## ordered CaMg₂Te₁.₅S₁.₅ (C2/m)
DFT-PBEsol results
polycrystalline P-wave velocity: 4.532 km s⁻¹
transverse wave speed c_T in a polycrystalline solid: 2.644 km s⁻¹
Debye temperature Θ_D from the average sound velocity: 304.5 K

## Nb1 Ta2 (Fd3̄m)
PET-MAD-S 1.6 (machine-learned potential) results
polycrystalline P-wave velocity: 4.126 km s⁻¹
transverse wave speed c_T in a polycrystalline solid: 2.045 km s⁻¹
Debye temperature Θ_D from the average sound velocity: 256.7 K

## Al1 As1 O4 (F4̄3m)
DFT-PBEsol results
polycrystalline P-wave velocity: 8.117 km s⁻¹
transverse wave speed c_T in a polycrystalline solid: 3.691 km s⁻¹
Debye temperature Θ_D from the average sound velocity: 454.3 K

## Ba6 Ca2 Sr1 Zn3 (Cmm2)
DFT-PBEsol results
remark: doubtful: it relaxed to a cell whose proportions differ from the given one's by over 8%
polycrystalline P-wave velocity: 2.670 km s⁻¹
transverse wave speed c_T in a polycrystalline solid: 1.616 km s⁻¹
Debye temperature Θ_D from the average sound velocity: 155.1 K

## Ir7 V1 (Fm3̄m)
SevenNet-0 (machine-learned potential) results
polycrystalline P-wave velocity: 4.483 km s⁻¹
transverse wave speed c_T in a polycrystalline solid: 1.890 km s⁻¹
Debye temperature Θ_D from the average sound velocity: 261.4 K

## InAl2GaAsSb3 (Pm)
PET-MAD-S 1.6 (machine-learned potential) results
polycrystalline P-wave velocity: 4.249 km s⁻¹
transverse wave speed c_T in a polycrystalline solid: 2.354 km s⁻¹
Debye temperature Θ_D from the average sound velocity: 254.4 K

## Sn2Ge3 (Imm2)
DFT-PBEsol results
polycrystalline P-wave velocity: 4.145 km s⁻¹
transverse wave speed c_T in a polycrystalline solid: 2.350 km s⁻¹
Debye temperature Θ_D from the average sound velocity: 257.8 K

## YLu3Zr2P6 (Amm2)
DFT-PBEsol results
remark: doubtful: it relaxed to a cell whose proportions differ from the given one's by over 8%
polycrystalline P-wave velocity: 5.541 km s⁻¹
transverse wave speed c_T in a polycrystalline solid: 3.316 km s⁻¹
Debye temperature Θ_D from the average sound velocity: 405.5 K

## Cd1 In1 Ir1 Rh1 (F4̄3m)
PET-OMat-S (machine-learned potential) results
polycrystalline P-wave velocity: 4.325 km s⁻¹
transverse wave speed c_T in a polycrystalline solid: 2.218 km s⁻¹
Debye temperature Θ_D from the average sound velocity: 287.8 K

## ordered Ba₀.₅Sr₁.₅SnTe₃ (Cm)
DFT-r2SCAN results
polycrystalline P-wave velocity: 3.433 km s⁻¹
transverse wave speed c_T in a polycrystalline solid: 1.998 km s⁻¹
Debye temperature Θ_D from the average sound velocity: 197.5 K

## Co4 Hf1 Sc1 (F4̄3m)
PET-OMat-S (machine-learned potential) results
polycrystalline P-wave velocity: 4.992 km s⁻¹
transverse wave speed c_T in a polycrystalline solid: 2.626 km s⁻¹
Debye temperature Θ_D from the average sound velocity: 368.2 K

## ordered InAl₀.₅Ga₀.₅BP₃ (P1)
PET-OMat-S (machine-learned potential) results
polycrystalline P-wave velocity: 6.333 km s⁻¹
transverse wave speed c_T in a polycrystalline solid: 3.658 km s⁻¹
Debye temperature Θ_D from the average sound velocity: 454.2 K